First-principles data

r2SCAN+rVV10 predicts that ordered W0.25Mo0.75S2 (P-6m2) (at 300 K) has a phonon thermal conductivity of 86 W/m-K, a k_L (no isotope scattering) of 110 W/m-K, a polycrystalline lattice thermal conductivity (100 nm grain size) of 28 W/m-K, a lattice heat diffusivity of 45 mm²/s, an isochoric heat capacity per unit volume of 1.92 MJ/(m³ K) and a heat-capacity-weighted anharmonic phonon linewidth as a percentage of frequency of 0.17. r2SCAN+rVV10 gives As3 Ba2 Ta1 (Cmcm) (at 300 K) (remark: metallic, and in good metals electrons carry most of the heat; the lattice part leaves out scattering by electrons, so may be too high) a κ_lat (a axis) of 2.1 W/m-K, a lattice thermal conductivity along the b axis of 2.0 W/m-K and a c-axis lattice thermal conductivity of 3.2 W/m-K. r2SCAN+U gives AgPdCrO4 (Imma) (at 600 K) a κ_lat (a axis) of 3.4 W/m-K, a lattice thermal conductivity along the b axis of 3.8 W/m-K and a c-axis lattice thermal conductivity of 2.9 W/m-K. r²SCAN gives Cl1 O4 Tm1 W1 (P-1) (at 600 K) a phonon thermal conductivity of 1.4 W/m-K, a k_L (no isotope scattering) of 1.4 W/m-K, a polycrystalline lattice thermal conductivity (100 nm grain size) of 1.3 W/m-K, a lattice heat diffusivity of 0.64 mm²/s, an isochoric heat capacity per unit volume of 2.26 MJ/(m³ K) and a heat-capacity-weighted anharmonic phonon linewidth as a percentage of frequency of 6.2. r2SCAN+rVV10 predicts that orthorhombic germanium disulfide (Fdd2) (at 300 K) has a phonon thermal conductivity of 1.0 W/m-K, a k_L (no isotope scattering) of 1.0 W/m-K, a polycrystalline lattice thermal conductivity (100 nm grain size) of 0.83 W/m-K, a lattice heat diffusivity of 0.71 mm²/s, an isochoric heat capacity per unit volume of 1.43 MJ/(m³ K) and a heat-capacity-weighted anharmonic phonon linewidth as a percentage of frequency of 2.1. r²SCAN predicts that RhSbP (P21/c) (at 300 K) has a phonon thermal conductivity of 25 W/m-K, a k_L (no isotope scattering) of 25 W/m-K, a polycrystalline lattice thermal conductivity (100 nm grain size) of 10 W/m-K, a lattice heat diffusivity of 12 mm²/s, an isochoric heat capacity per unit volume of 2.01 MJ/(m³ K) and a heat-capacity-weighted anharmonic phonon linewidth as a percentage of frequency of 0.40. r2SCAN+rVV10 predicts that IrBr3 (iridium(III) bromide) (C2/m) (at 300 K) has a κ_lat (a axis) of 9.4 W/m-K, a lattice thermal conductivity along the b axis of 9.1 W/m-K and a c-axis lattice thermal conductivity of 1.9 W/m-K. r2SCAN+rVV10 predicts that Al2 S1 Se2 (C2/m) (at 600 K) has a phonon thermal conductivity of 2.6 W/m-K, a k_L (no isotope scattering) of 2.6 W/m-K, a polycrystalline lattice thermal conductivity (100 nm grain size) of 2.0 W/m-K, a lattice heat diffusivity of 1.4 mm²/s, an isochoric heat capacity per unit volume of 1.77 MJ/(m³ K) and a heat-capacity-weighted anharmonic phonon linewidth as a percentage of frequency of 6.8. r2SCAN+U gives σ-nickel pyrophosphate (P21/c) (at 300 K) a phonon thermal conductivity of 3.5 W/m-K, a k_L (no isotope scattering) of 3.6 W/m-K, a polycrystalline lattice thermal conductivity (100 nm grain size) of 2.7 W/m-K, a lattice heat diffusivity of 1.4 mm²/s, an isochoric heat capacity per unit volume of 2.61 MJ/(m³ K) and a heat-capacity-weighted anharmonic phonon linewidth as a percentage of frequency of 3.1. r²SCAN gives Mg1 Se3 Zn2 (Cc) (at 600 K) a phonon thermal conductivity of 5.1 W/m-K, a k_L (no isotope scattering) of 5.2 W/m-K, a polycrystalline lattice thermal conductivity (100 nm grain size) of 3.0 W/m-K, a lattice heat diffusivity of 3.0 mm²/s, an isochoric heat capacity per unit volume of 1.71 MJ/(m³ K) and a heat-capacity-weighted anharmonic phonon linewidth as a percentage of frequency of 2.4. r2SCAN+U gives La2MgNiO6 (R-3) (at 600 K) a κ_lat (a axis) of 1.7 W/m-K, a lattice thermal conductivity along the b axis of 1.7 W/m-K and a c-axis lattice thermal conductivity of 1.9 W/m-K. r²SCAN gives Ge1 Ru1 S1 (Pmn21) (at 300 K) a κ_lat (a axis) of 13 W/m-K, a lattice thermal conductivity along the b axis of 16 W/m-K and a c-axis lattice thermal conductivity of 18 W/m-K. r²SCAN predicts that As1 Ir1 O6 Zn1 (P-31c) (at 600 K) has a κ_lat (a axis) of 4.1 W/m-K, a lattice thermal conductivity along the b axis of 4.1 W/m-K and a c-axis lattice thermal conductivity of 2.1 W/m-K. r²SCAN gives EuHBr (europium hydride bromide) (P4/nmm) (at 300 K) a phonon thermal conductivity of 3.0 W/m-K, a k_L (no isotope scattering) of 3.0 W/m-K, a polycrystalline lattice thermal conductivity (100 nm grain size) of 2.4 W/m-K, a lattice heat diffusivity of 2.0 mm²/s, an isochoric heat capacity per unit volume of 1.50 MJ/(m³ K) and a heat-capacity-weighted anharmonic phonon linewidth as a percentage of frequency of 3.0. r²SCAN gives Bi1 O2 Y2 (I4/mmm) (at 600 K) (remark: metallic, and in good metals electrons carry most of the heat; the lattice part leaves out scattering by electrons, so may be too high) a κ_lat (a axis) of 2.9 W/m-K, a lattice thermal conductivity along the b axis of 2.9 W/m-K and a c-axis lattice thermal conductivity of 0.53 W/m-K. r²SCAN predicts that dehydrated dioptase (copper metasilicate) (at 300 K) has a κ_lat (a axis) of 7.0 W/m-K, a lattice thermal conductivity along the b axis of 7.0 W/m-K and a c-axis lattice thermal conductivity of 8.6 W/m-K. r2SCAN+U gives Ca1 O2 V1 (R-3m) (at 300 K) a phonon thermal conductivity of 31 W/m-K, a k_L (no isotope scattering) of 32 W/m-K, a polycrystalline lattice thermal conductivity (100 nm grain size) of 18 W/m-K, a lattice heat diffusivity of 11 mm²/s, an isochoric heat capacity per unit volume of 2.87 MJ/(m³ K) and a heat-capacity-weighted anharmonic phonon linewidth as a percentage of frequency of 0.69. r²SCAN predicts that karrooite (MgTi2O5) (Cmcm) (at 600 K) has a κ_lat (a axis) of 5.6 W/m-K, a lattice thermal conductivity along the b axis of 4.7 W/m-K and a c-axis lattice thermal conductivity of 4.8 W/m-K. r²SCAN gives Mg1 S1 Se1 Zn1 (P3m1) (at 300 K) a κ_lat (a axis) of 13 W/m-K, a lattice thermal conductivity along the b axis of 13 W/m-K and a c-axis lattice thermal conductivity of 13 W/m-K. r2SCAN+U predicts that Al2 Fe1 O8 Te1 (Cmmm) (at 300 K) has a κ_lat (a axis) of 42 W/m-K, a lattice thermal conductivity along the b axis of 25 W/m-K and a c-axis lattice thermal conductivity of 50 W/m-K. r²SCAN predicts that Mg3ZnO4 (R-3m) (at 600 K) has a phonon thermal conductivity of 6.5 W/m-K, a k_L (no isotope scattering) of 6.6 W/m-K, a polycrystalline lattice thermal conductivity (100 nm grain size) of 5.5 W/m-K, a lattice heat diffusivity of 1.6 mm²/s, an isochoric heat capacity per unit volume of 4.10 MJ/(m³ K) and a heat-capacity-weighted anharmonic phonon linewidth as a percentage of frequency of 3.9. r2SCAN+rVV10 gives Cu(NO3)2 (copper(II) nitrate) (P-1) (at 300 K) a κ_lat (a axis) of 7.0 W/m-K, a lattice thermal conductivity along the b axis of 3.5 W/m-K and a c-axis lattice thermal conductivity of 1.2 W/m-K. r²SCAN gives Mn1 S3 Zr1 (P21/m) (at 300 K) a κ_lat (a axis) of 2.8 W/m-K, a lattice thermal conductivity along the b axis of 4.9 W/m-K and a c-axis lattice thermal conductivity of 4.2 W/m-K. r²SCAN gives Sr2PN3 (Cmce) (at 600 K) a phonon thermal conductivity of 3.4 W/m-K, a k_L (no isotope scattering) of 3.4 W/m-K, a polycrystalline lattice thermal conductivity (100 nm grain size) of 2.5 W/m-K, a lattice heat diffusivity of 1.3 mm²/s, an isochoric heat capacity per unit volume of 2.59 MJ/(m³ K) and a heat-capacity-weighted anharmonic phonon linewidth as a percentage of frequency of 3.0. r²SCAN predicts that Rh2 Ta1 (Pnma) (at 600 K) (remark: metallic, and in good metals electrons carry most of the heat; the lattice part leaves out scattering by electrons, so may be too high) has a phonon thermal conductivity of 2.0 W/m-K, a k_L (no isotope scattering) of 2.0 W/m-K, a polycrystalline lattice thermal conductivity (100 nm grain size) of 1.8 W/m-K, a lattice heat diffusivity of 0.75 mm²/s, an isochoric heat capacity per unit volume of 2.71 MJ/(m³ K) and a heat-capacity-weighted anharmonic phonon linewidth as a percentage of frequency of 2.7. r²SCAN gives Cl1 O3 Se1 Sm1 (Pnma) (at 300 K) a κ_lat (a axis) of 0.89 W/m-K, a lattice thermal conductivity along the b axis of 2.6 W/m-K and a c-axis lattice thermal conductivity of 1.5 W/m-K. r2SCAN+rVV10 predicts that Al1 Br6 Ir1 (C2) (at 600 K) has a phonon thermal conductivity of 2.2 W/m-K, a k_L (no isotope scattering) of 2.2 W/m-K, a polycrystalline lattice thermal conductivity (100 nm grain size) of 1.6 W/m-K, a lattice heat diffusivity of 1.4 mm²/s, an isochoric heat capacity per unit volume of 1.54 MJ/(m³ K) and a heat-capacity-weighted anharmonic phonon linewidth as a percentage of frequency of 2.6. r2SCAN+rVV10 predicts that Al1 Cd1 Sb1 Se1 (R3m) (at 300 K) has a phonon thermal conductivity of 8.8 W/m-K, a k_L (no isotope scattering) of 9.0 W/m-K, a polycrystalline lattice thermal conductivity (100 nm grain size) of 4.5 W/m-K, a lattice heat diffusivity of 6.5 mm²/s, an isochoric heat capacity per unit volume of 1.35 MJ/(m³ K) and a heat-capacity-weighted anharmonic phonon linewidth as a percentage of frequency of 1.1. r2SCAN+rVV10 gives Cu2HgGeTe3S (Cm) (at 300 K) a κ_lat (a axis) of 1.9 W/m-K, a lattice thermal conductivity along the b axis of 1.7 W/m-K and a c-axis lattice thermal conductivity of 1.6 W/m-K. r²SCAN gives SmSF (P4/nmm) (at 600 K) a phonon thermal conductivity of 2.7 W/m-K, a k_L (no isotope scattering) of 2.7 W/m-K, a polycrystalline lattice thermal conductivity (100 nm grain size) of 2.2 W/m-K, a lattice heat diffusivity of 1.1 mm²/s, an isochoric heat capacity per unit volume of 2.35 MJ/(m³ K) and a heat-capacity-weighted anharmonic phonon linewidth as a percentage of frequency of 4.8. r²SCAN predicts that Ca2 Mn1 N4 W1 (Pmn21) (at 600 K) has a κ_lat (a axis) of 4.9 W/m-K, a lattice thermal conductivity along the b axis of 3.3 W/m-K and a c-axis lattice thermal conductivity of 5.1 W/m-K. r²SCAN predicts that Bi1 O5 Sr1 V1 (P-1) (at 600 K) has a phonon thermal conductivity of 1.5 W/m-K, a k_L (no isotope scattering) of 1.5 W/m-K, a polycrystalline lattice thermal conductivity (100 nm grain size) of 1.3 W/m-K, a lattice heat diffusivity of 0.61 mm²/s, an isochoric heat capacity per unit volume of 2.42 MJ/(m³ K) and a heat-capacity-weighted anharmonic phonon linewidth as a percentage of frequency of 7.2.